| crystal | system | functional | remark | areal density of contacts from the film's Sc to the electrode's Ru [per nm²] | shortest length of contacts from the film's Sc to the electrode's Ru [Å] | mean length of contacts from the film's Sc to the electrode's Ru [Å] |
|---|---|---|---|---|---|---|
| wurtzite-structured Al0.67Sc0.33N(0001) thin film with ruthenium (0001) top and bottom electrodes shorted together | 8 cation planes thick, ordered alloy with zigzag chains of the rarer cation, hcp Ru strained to fit the film, abrupt single-domain model, with 2/3 N added for each outermost cation at its top interface, polarized toward the top interface, at the interface that the polarization points away from | r2SCAN+rVV10 | not checked against measurements | 13.3 | 2.70 | 3.13 |